CaAg2 [Imma] (-1% biaxial strain in the (001) plane) was studied in r²SCAN, where its maximum distance from Ca to its first-shell neighbors equals 4.054 Å and its strain component in the direction normal to (001) equals 1.114 %.

Within HSE06, Ca2V3O8 [C2/m, #12] (under biaxial strain of -0.75% in the (001) plane) is found to have a maximum distance from Ca to its first-shell neighbors of 2.406 Å and a strain component in the direction normal to (001) of 0.673 %.

BaCaTi2O6 [Amm2] was studied in r²SCAN, where its maximum distance from Ca to its first-shell neighbors equals 2.868 Å.

Within r²SCAN, CaMgMo2N6 [P1, #1] (under biaxial strain of +1% in the (010) plane) is found to have a maximum distance from Ca to its first-shell neighbors of 2.633 Å and a strain component in the direction normal to (010) of -0.840 %.